Calculated properties

TiSiGe (Pm) was studied in RPA@r2SCAN, where its energy of mixing from TiSi2 and TiGe2 in the Cmcm structure equals 14.75 meV/atom.